A self-trapped hole in HgCdO2 [R-3m] was studied in r2SCAN (remark: no self-trapped carrier was found), where its E_ST equals 0.00 eV.
Within r2SCAN, a self-trapped hole polaron in AgMgAsO4 [I-4] is found to have an E_ST of 0.86 eV, a height of the level above the top of the valence band of 1.85 eV, a distortion energy E_dist of 0.99 eV and a migration barrier of 0.35 eV.